{"compound": "KBa2Nb4O12", "space_group": "I4/mmm", "method": "DFT-r2SCAN", "shear modulus [GPa]": 120, "Young's modulus of elasticity [GPa]": 300}
{"compound": "CaRe6Si4", "space_group": "P-6m2", "method": "DFT-r2SCAN", "shear modulus [GPa]": 112, "Young's modulus of elasticity [GPa]": 291}
{"compound": "Cd2InAsS2", "space_group": "Cmc21", "method": "r2SCAN+rVV10", "shear modulus [GPa]": 19, "Young's modulus of elasticity [GPa]": 52}
{"compound": "YCo3O6", "space_group": "C2/c", "method": "DFT-r2SCAN", "shear modulus [GPa]": 95, "Young's modulus of elasticity [GPa]": 240}
{"compound": "Mg2GeS3", "space_group": "P-3m1", "method": "DFT-r2SCAN", "shear modulus [GPa]": 50, "Young's modulus of elasticity [GPa]": 123}
{"compound": "Hf2CoCuSn2", "space_group": "Pmn21", "method": "DFT-r2SCAN", "shear modulus [GPa]": 57, "Young's modulus of elasticity [GPa]": 148}
{"compound": "MgAlZr6N8", "space_group": "P3m1", "method": "DFT-PBEsol", "shear modulus [GPa]": 132, "Young's modulus of elasticity [GPa]": 331}
{"compound": "Al2H3F3", "space_group": "R32", "method": "DFT-r2SCAN", "shear modulus [GPa]": 56, "Young's modulus of elasticity [GPa]": 115}
{"compound": "Ag7TlSe", "space_group": "I4/mmm", "method": "r2SCAN+rVV10", "shear modulus [GPa]": 19, "Young's modulus of elasticity [GPa]": 51}
{"compound": "YHfOF5", "space_group": "Pmc2_1", "method": "DFT-r2SCAN", "shear modulus [GPa]": 57, "Young's modulus of elasticity [GPa]": 145}
{"compound": "Bi2FeGaO6", "space_group": "Pc", "method": "r2SCAN+U", "shear modulus [GPa]": 41, "Young's modulus of elasticity [GPa]": 109}
{"compound": "Y2AlTeSeBr3Cl2", "space_group": "C2/c", "method": "DFT-r2SCAN", "shear modulus [GPa]": 5, "Young's modulus of elasticity [GPa]": 13}